DFT results

According to r²SCAN+rVV10, GaInSeS (P3m1) has a CBM effective mass of 0.18 m_e.
At the r²SCAN+U level, Co3FeP4O16 (Pm) shows a CBM effective mass of 22.00 m_e.
At the DFT-r2SCAN level, Ag3SeF (R3) shows a CBM effective mass of 0.49 m_e.
At the DFT-r2SCAN level, rocksalt-derived NbMg2N3 (C2/m) shows a CBM effective mass of 0.45 m_e.
According to r²SCAN+rVV10, anti-Ruddlesden-Popper Sr4Sb2O (I4/mmm) has a CBM effective mass of 0.26 m_e.
According to r²SCAN+rVV10, OsK2Br6 (I4/mmm) has a CBM effective mass of 4.00 m_e.
At the r²SCAN+U level, LiMn(SO4)F (P-1) shows a CBM effective mass of 0.60 m_e.
At the r²SCAN+rVV10 level, K2NaIBr6 (P-1) shows a CBM effective mass of 2.20 m_e.
At the DFT-r2SCAN level, Rb3AsF6Cl2 (C2/m) shows a CBM effective mass of 1.10 m_e.
At the DFT-r2SCAN level, InLi2SbS4 (P2/m) shows a CBM effective mass of 0.51 m_e.
According to r²SCAN+U, NiCd6O8 (Fm-3m) has a CBM effective mass of 0.23 m_e.
According to DFT-r2SCAN, Bi2SrRa3O9 (P-3m1) has a CBM effective mass of 0.24 m_e.